crystal; symmetry; system; functional; remark; result
wurtzite AlN; P63mc; Ir_Al defect, charge -1, spin 3/2, about C3v symmetry, nucleus: N with 3 Al at 1.84 Å and 1 Ir at 2.10 Å, 2.1 Å from the atom with the most spin; HSE06; -; "¹⁴N A-tensor eigenvalue of smallest magnitude 2.24 MHz; ¹⁴N HFC principal value A_ii (second largest in magnitude) 2.24 MHz; A(¹⁴N) principal value (largest in magnitude) 4.20 MHz; core spin-polarisation contribution to the ¹⁴N Fermi contact term -1.82 MHz"
amorphous In2O3; -; In atom (bonded to 5 O at 2.07 to 2.38 Å), defect-free, quenched sample 5; LAK on r2SCAN geometries; "such values missed their lab check, which had only other elements; a learned potential made the glass"; ¹¹⁵In nuclear quadrupole coupling constant (C_Q) 282 MHz
In-Zn-O in the amorphous phase (In:Zn at. ratio 2:1); -; O atom (bonded to 4 In at 2.14 to 2.22 Å), pristine, quenched model 8; LAK on r2SCAN geometries; "such values missed their lab check; a learned potential made the glass"; C_Q (e²qQ/h) of ¹⁷O 2.00 MHz
clean rutile-TiO2(110) slab; -; "surface Ti atom (bonded to 5 O, and to O of the adsorbate; 1.3 Å below the adsorbate-free surface's top heavy atom; one of 2 alike) beside reacted HCOOH (split into CHO2 (on Ti) and H (on O)), adsorbed at an areal density of 0.87/nm²"; r2SCAN on r2SCAN+rVV10 geometries; "other products may be lower; less sure, as electrons probably drifted into a level that the hole pulls down"; net Bader charge of the core-ionized titanium atom, core-hole charge included 2.12 e
(2×2) phase of fcc-site O on Ir(111) at 1/4 ML coverage; -; "surface Ir atom (bonded to O and 9 Ir, and to Br of the adsorbate; 1.1 Å below the adsorbate-free surface's top heavy atom; one of 3 alike) beside reacted SiBr4 (split into Br2Si (on Ir and O) and 2 × Br (on Ir)), adsorbed at an areal density of 0.98/nm²"; RPBE ΔSCF on r2SCAN+rVV10 geometries; "its lab check passed, but had no case like this; other products may be lower"; "BE(Ir 4f7/2) relative to the Fermi edge with single-line experimental calibration 60.68 eV; ΔE_B(Ir 4f7/2) relative to the substrate line -0.13 eV"
MgO; Fm-3m; Zr on Mg's site, charge +1, 1 unpaired electron; HSE06; -; "on-site force constant of Zr along the softest direction 23.4 eV/Å²; Zr self-force constant in the principal direction of intermediate stiffness 25.9 eV/Å²; on-site force constant of Zr along the stiffest direction 25.9 eV/Å²"
amorphous In-Ga-Zn oxide (In:Ga:Zn = 2:1:2); -; "O atom (bonded to 1 In, 1 Ga and 1 Zn; to 2 In, 1 Ga and 1 Zn without the defect; 2.79 Å from the defect) at an O vacancy holding one H (charge +1; as H on metal; the missing O was bonded to 2 In and 1 Zn; nearest metals In at 2.1 Å, Zn at 2.5 Å, Zn at 2.6 Å, In at 2.7 Å and Zn at 3.2 Å)"; r2SCAN; "such values missed their lab check; a learned potential made the glass"; "C_Q (e²qQ/h) of ¹⁷O 4.81 MHz; quadrupolar asymmetry parameter η_Q 0.66"
HfC; Fm-3m; Si diffusion by exchange with a vacancy, substitutional on the Hf site, paired with V_Hf; r2SCAN; not checked against measurements; solute–vacancy binding energy (positive = attractive) 1.90 eV
reaction Ta((CH3)3CN)(N(CH3)2)2* → Ta((CH3)3CN)(N(CH3)2)* + N(CH3)2* on N-terminated ε-TaN(10-11); -; -; harmonic transition-state theory on rev-vdW-DF2; this method missed its lab check on barriers; "decadic logarithm of the forward rate coefficient in s⁻¹ at 200 °C 3.3; decadic logarithm of the forward rate coefficient in s⁻¹ at 300 °C 5.1; decadic logarithm of the forward rate coefficient in s⁻¹ at 400 °C 6.4; log10 of the reverse rate coefficient in s⁻¹ per surface site at 300 °C, for unit coverages of the reacting species 4.1"
bixbyite Y2O3; -; Si_Y-Vac_O complex, charge 0, spin 1/2, on the Y site with 6 O at a mean 2.28 Å, about C1 symmetry, nucleus: O with 1 Si at 1.69 Å and 3 Y at 2.42 to 2.47 Å, 1.69 Å from the atom with the most spin; HSE06; this charge is never the stable one; "¹⁷O HFC principal value A_ii (lowest in magnitude) 2.21 MHz; oxygen-17 hyperfine interaction tensor eigenvalue with the middle absolute value 2.42 MHz; ¹⁷O principal hyperfine coupling constant (largest in magnitude) -19.5 MHz; core-polarisation term of the isotropic ¹⁷O HFCC 5.52 MHz"
product complex of the gas-phase silylation MoH2Cp2 + Si2Cl6 → MoH(SiCl3)Cp2 + SiHCl3; -; spin-zero state; ωB97X-D3(BJ); -; "Si–H distance (bond formed in the reaction) 1.46 angstrom; Mayer bond order of the new Si–H bond made by the reaction 0.94"
Ga-Zn-O in the amorphous phase (Ga:Zn at. ratio 1:5); -; "O atom (bonded to 1 Ga and 2 Zn; to 1 Ga and 3 Zn without the defect; 3.67 Å from the defect) at interstitial H (charge +1; as a hydroxyl; nearest metals Zn at 2.4 Å, Zn at 2.4 Å, Zn at 2.5 Å, Zn at 2.6 Å and Zn at 2.8 Å)"; HSE06 on r2SCAN geometries; "such values missed their lab check; a learned potential made the glass; includes a lasting rearrangement of the glass; the sign means little, as η is near 1"; C_Q (e²qQ/h) of ¹⁷O -4.15 MHz
wurtzite-phase Al0.67Sc0.33N (0001) layer between two grounded Ti-terminated TiN (111) contacts; -; N = 8 cation planes, zigzag-chain ordered alloy, rock-salt TiN electrodes strained to the film, abrupt, single domain, Ru monolayer in place of the first-plane electrode metal at the top interface, polarization pointing toward the bottom interface; r2SCAN+rVV10; "not checked against measurements; the electrode is strained by up to 5.6%; an electrode reconstructed"; "polarisation perpendicular to the film for its central atomic structure at E = 0, relative to the h-BN-like layered phase 106.5 μC/cm²; electric displacement at the centre of the film 106.4 μC/cm²; strain normal to the interface at the film's mid-thickness, taking bulk with the same in-plane lattice as zero 0.0 %"
Ru2Al3; I4/mmm; Si on Ru's site, rich limits set by the pure elements or spontaneous vacancies, ignoring other compounds; r2SCAN; "not checked against measurements; may not be converged with the cell's size"; "Si impurity formation energy in the Ru-rich limit, referenced to bulk Si 2.20 eV; Si impurity formation energy in the Al-rich limit, referenced to bulk Si 0.29 eV"
In-Zn-O in the amorphous phase (In:Zn at. ratio 1:2); -; "In atom (bonded to 6 O; 3.08 Å from the defect) at interstitial H (charge -1; as H on metal; nearest metals Zn at 1.6 Å, In at 2.2 Å, Zn at 2.4 Å, In at 3.1 Å and Zn at 3.1 Å)"; r2SCAN; "such values missed their lab check, which had only other elements; a learned potential made the glass; usually not the lowest form at this charge"; "¹¹⁵In nuclear quadrupole coupling constant (C_Q) 193 MHz; quadrupolar asymmetry parameter η_Q 0.10"
crystalline BAs (F-43m) containing 3.12 S_As impurities per hundred As sites (1.1×10²¹ cm⁻³); -; neutral dopants in a periodic supercell, undoped r2SCAN lattice parameters, without SOC; HSE06 on r2SCAN geometries; not checked against measurements; penetration of the Fermi level into the conduction band of the impurity-free host with as many electrons in a uniform positive background 0.308 eV